Computed values

Hf-Zr-Cu compound HfZr2Cu (space group P4/mmm) by r2SCAN-L -> D(E) averaged from about 0.4 eV below to about 0.4 eV above EF 0.910 states/eV per atom
Ta-Ni compound TaNi5 (space group Cmmm), (100) face, 7.2 Å slab by EAM (force field) -> specific surface energy 2.01 J m⁻²
Sc3Sb2S (space group P-3m1), (11-20) surface, 3.9 Å film by HISS -> D(E) averaged from about 0.2 eV below to about 0.2 eV above EF 0.437 states/eV per atom
Al6P2As3Sb (space group P3m1), arsenic-site selenium (site 3 of 3), 1-in-12 replacement by DFT (r2SCAN) -> a-axis length 4.028 Å, cell length c 19.76 Å, average bond length at the dopant site (4 nearest neighbors) 2.555 Å, ΔV_atom/V_atom 0.230 %
Sn2AsTe (space group R3m), (11-20) surface, 8.2 Å film by r2SCAN+rVV10 (remark: doubtful) -> workfunction 4.35 eV
Nb-Ru compound Nb4Ru (space group P-1) by r2SCAN+SOC -> D(E) averaged from about 0.4 eV below to about 0.4 eV above EF 0.741 states/eV per atom
magnesium mercury sulfide (Mg2HgS3) (space group Fdd2) by GW (G0W0@PBEsol) -> calculated E_gap 2.74 eV
ordered Rb0.5K0.5CdAs (space group P4mm) by DFT-PBEsol -> calculated gap between the highest occupied and lowest unoccupied levels 0.117 eV
Zr4AsN2S(11-20) surface (space group P-6m2), 8.4 Å slab by r2SCAN+D3(BJ) -> specific surface energy 2.11 J m⁻²
ordered Hf0.5Zr0.5N (space group P-6m2), zirconium-site molybdenum, 1-in-9 replacement by DFT (r2SCAN) -> substitution energy 3.15 eV
magnesium mercury zinc sulfide (MgHgZnS3) (space group Imm2), (010) face, 8.0 Å slab by DFT-PBEsol -> specific surface energy 0.43 J m⁻²
BeNaAgSiSe4 (space group I-4) by DFT (r2SCAN) (remark: doubtful: the cell and its end members may not have kept one structure) -> ΔH_mix relative to BeAg2SiSe4 (I-4) and BeNa2SiSe4 (I-4) 21.65 meV/atom
tantalum vanadium cadmium bromide (TaVCdBr6) (space group Cm) by r2SCAN+D3(BJ) -> D(E) averaged from about 0.4 eV below to about 0.4 eV above EF 0.132 states/eV per atom, DOS spin polarization near EF 43.66 %, largest on-site spin moment 2.100 μ_B
lanthanum iron aluminum oxide (La2FeAlO6) (space group C2/m), iron-site cadmium, 1-in-4 replacement by DFT-PBEsol (remark: not the ground state; doubtful) -> calculated largest Eg near the Fermi energy 0.210 eV
dicobalt boride(100) surface (space group I4/mcm), 7.4 Å slab by HISS (remark: doubtful: it includes the strain energy of another functional's geometry) -> specific surface energy 1.78 J m⁻²
ordered Cd0.8Zn0.2Te(100) surface (space group I-4), 20.2 Å slab by DFT (r2SCAN) -> specific surface energy 0.52 J m⁻²
gallium aluminum nitride (Ga2Al5N7) (space group Imm2) by DFT-PBEsol -> shear modulus (VRH average) 114.4 GPa, polycrystalline Young's modulus (Hill) 287.5 GPa, Poisson's ratio (Voigt–Reuss–Hill average) 0.257, hardness (Vickers, empirical estimate) 17.27 GPa
Nb-W compound Nb2W, slab model of the (001) surface, ca. 10 Å thick, outermost niobium exchanged for tantalum by DFT (LDA) -> D(E) averaged from about 0.2 eV below to about 0.2 eV above EF 1.123 states/eV per atom
CaCu2Al (space group R3m) by hybrid DFT (HSE06) (remark: doubtful: it includes the strain energy of another functional's geometry) -> formation energy per atom -0.16 eV per atom
TaMoS3Se (space group P3m1), selenium-site antimony (next to 3 Ta), 1-in-6 replacement by rVV10 -> substitution energy 1.80 eV
Sr-Zn-Al compound SrZn2Al5 (space group Immm) by r2SCAN+D4+SOC (remark: doubtful) -> D(E) averaged from about 0.4 eV below to about 0.4 eV above EF 0.252 states/eV per atom
Co-Ni compound Co4Ni3 (space group Immm), (110) face, 10.0 Å slab by EAM (force field) -> specific surface energy 2.80 J m⁻²
Ta3Nb4N7 (space group I4/mmm), Bi substituting for Nb (site 1 of 2), 25% Bi by hybrid DFT (HSE06) -> D(E) averaged from about 0.4 eV below to about 0.4 eV above EF 0.319 states/eV per atom
Y-Ni-Zn compound Y2NiZn (space group Fm-3m), (110) face, 4.8 Å slab by DFT (r2SCAN) -> specific surface energy 1.06 J m⁻²